DFT results

* Ir(111)-(2×2) with 0.25 ML of O in fcc sites, surface Ir atom (bonded to 9 Ir, and to C of the adsorbate; 1.1 Å below the adsorbate-free surface's top heavy atom; one of 2 alike) beside intact adsorbed MgCp2, adsorbate coverage of 0.98 per nm²: RPBE ΔSCF on r2SCAN+rVV10 geometries (remark: its lab check passed, but had no case like this; partly dissociated, with a bond stretched by over 18%) binding energy Eb of the iridium 4f7/2 level with respect to the Fermi energy after calibration to one experimental line 60.38 eV, Ir 4f7/2 chemical shift referenced to the substrate's own Ir 4f7/2 line -0.43 eV
* one Nb atom on free-standing monolayer 1H-TaS2 with one Ta vacancy: rev-vdW-DF2 (remark: the same calculation in r2SCAN+rVV10 missed its lab check) binding energy at the global-minimum site with respect to the free atom, positive if bound 12.80 eV, most favorable site energy measured from bulk niobium -5.46 eV, ΔE at the most stable site, relative to an adatom on the defect-free sheet -5.92 eV
* the reaction CH2CH* → C2H2* + H* on Si-terminated Mo5Si3(110): rev-vdW-DF2 (remark: the barrier may be too low, as DFT didn't follow the whole path) C-H bond length in the transition state (breaking bond) 1.61 Å, TS imaginary mode frequency with a frozen slab (absolute value) 845 1/cm, total net Bader charge of the adsorbed species in the TS geometry -1.29 e, zero-point energy contribution to the forward activation barrier -0.15 eV
* bond scission step SiHN(C(CH₃)(NCH(CH₃)₂))(CH(CH₃)₂)(a) → SiN(C(CH₃)(NCH(CH₃)₂))(CH(CH₃)₂)(a) + H(a) on the Co(0001) facet: rev-vdW-DF2 Si-H bond length in the transition state (breaking bond) 1.92 Å, TS imaginary mode frequency with a frozen slab (absolute value) 528 1/cm, total net Bader charge of the adsorbed species in the TS geometry -0.43 e, zero-point energy contribution to the forward activation barrier -0.15 eV
* gas-phase reaction Pt(CH3)3Cp → Pt(CH3)2 + cyclo[CH(CH3)CHCHCHCH]: transition-state theory on r2SCAN-D4//PBE0-D3(BJ) with Lindemann falloff (remark: the same calculation in ωB97M-V missed its lab check on main-group rates) common logarithm of the gas-phase rate coefficient in s⁻¹ at 300 °C, N₂ pressure 100 Pa -5.4
* gaseous Sn(NH2)4, name: tetraamidotin: binary-encounter-Bethe (BEB) theory on Hartree-Fock orbitals with an ωB97M-V threshold (remark: not checked against measurements) σ_ion (total, electron impact, 70 eV) 13.9 Å², σ_ion (total, electron impact, 100 eV) 13.6 Å², σ_ion (total, electron impact, 200 eV) 10.8 Å², σ_ion (total, electron impact, 500 eV) 6.38 Å², σ_ion (total, electron impact, 1000 eV) 3.87 Å²
* Ni₂Si [#62], B substituting for Ni in an off-center position, Ni 4c site with nearest-neighbor Si at 2.29 Å: RPBE + defect scattering theory (remark: not checked against measurements; a host atom left its site as it relaxed; another form has nearly the same energy) Tr(Δρ0)/(3c) (c → 0) 29.8 μΩ cm per at.%
* a shorted capacitor of tetragonal (P4mm) PbTiO3 (001) between Cr(001) electrodes, 17 cation planes thick, ending in TiO2, bcc Cr strained to fit the film, abrupt single-domain model, planes counted from the interface that the polarization points away from: r2SCAN+rVV10 (remark: not checked against measurements) cation–anion polar displacement along the film normal in cation plane 1 0.32 Å, cation–anion polar displacement along the film normal in cation plane 2 0.40 Å, cation–anion polar displacement along the film normal in cation plane 3 0.30 Å, cation–anion polar displacement along the film normal in cation plane 4 0.41 Å, cation–anion polar displacement along the film normal in cation plane 5 0.30 Å, cation–anion polar displacement along the film normal in cation plane 6 0.40 Å
* product complex (PC) for the abstraction MoBr₄(g) + SiH₃(g) → MoBr₃(g) + SiH₃Br(g), quartet electronic state: ωB97M-V//ωB97X-D3(BJ) (remark: not checked against measurements) enthalpy relative to the separated reactants at 298 K -152.5 kJ/mol
* amorphous Ga-Zn oxide (Ga:Zn = 1:1), O atom (bonded to 3 Ga; 2.86 Å from the defect) at an O vacancy holding one H (charge +1; as H on metal; the missing O was bonded to 3 Ga; nearest metals Ga at 1.7 Å, Ga at 2.0 Å, Ga at 2.7 Å, Zn at 3.2 Å and Zn at 3.2 Å): r²SCAN (remark: such values missed their lab check; a learned potential made the glass) ¹⁷O NMR quadrupolar coupling parameter C_Q 3.85 MHz, EFG asymmetry parameter η 0.79
* C [Fd-3m], under a constant hydrostatic pressure of 4 GPa, in tension along [100], other stresses relaxed, stress and strain counted from the hydrostatic state: r²SCAN lowest phonon frequency at 20% tensile strain (small-supercell wavevectors, translational modes excluded, negative if imaginary) 16.18 THz, lowest phonon frequency at 27.5% tensile strain (small-supercell wavevectors, translational modes excluded, negative if imaginary) 12.00 THz, lowest phonon frequency at 30% tensile strain (small-supercell wavevectors, translational modes excluded, negative if imaginary) 9.24 THz
* NbOI₂-structured NbOI₂ in the monolayer limit, relaxed from an initially polar configuration at a biaxial strain of +2%: r2SCAN+rVV10 (remark: not checked against measurements) lattice constant along the metal-oxygen chain axis 3.972 Å, lattice constant along the halogen-bridged axis 7.661 Å, thickness from atomic positions (z_max − z_min) 4.55 Å, metal dimerization (long minus short metal-metal distance across the halogen bridges) 1.296 Å, in-plane dipole moment per unit area (2D polarization) 169 pC/m, effective charge from the dipole moment per metal atom divided by its polar displacement 8.8 e
* non-crystalline In₂O₃, O atom (bonded to 3 In at 2.06 to 2.10 Å), melt-quench model no. 3, without defects: HSE06 on r2SCAN geometries (remark: such values missed their lab check; a learned potential made the glass) ¹⁷O NMR quadrupolar coupling parameter C_Q 4.34 MHz
* short-circuited Ru(0001)/Pca2_1-Hf₀.₅Zr₀.₅O₂(111)/Ru(0001) heterostructure, 6 cation planes thick, ordered alloy, hcp Ru strained to fit the film, abrupt single-domain model, polarization counted from cubic fluorite, with 1/2 O removed and 1/2 F added for each outermost cation at its top interface, polarized toward the top interface, at the interface that the polarization points away from: r2SCAN+rVV10 (remark: not checked against measurements) areal density of Hf(film)–Ru(electrode) contacts 15.5 per nm², shortest Hf(film)–Ru(electrode) distance 2.99 Å, average Hf(film)–Ru(electrode) bond length 3.42 Å
* O vacancy in an Mo(110)-electrode stack of amorphous SiO₂ holding 1.8 more O per nm², interface #1, 1.7 Å from the electrode's outermost atomic layer, first shell of 2 Mo and 1 Si, 8.9×10¹³/cm²: GGA-PBEsol (remark: one site in one model; only metastable here) number of electrons transferred from the defect to the electrode (Bader) 0.36
* clean Si(001)-2×1, gain peak (mostly the Sb-H stretch of SbH2 bonded to Si; the higher in wavenumber of 2 such) in the infrared difference spectrum (after less before, reacting groups only, field normal to the surface, 20 cm-1 line width) of the step SbH3(g) → SbH2* + H* (at the two atoms of one dimer (bare Si and bare Si)), 2.4 nm² cell: r2SCAN+rVV10 (remark: not checked against measurements; this method's intensities are noisy on Si and Ge, and weak ones by twofold or more; the product may have lower forms) infrared intensity per cell of a single line as high as the gain peak 4.5 km/mol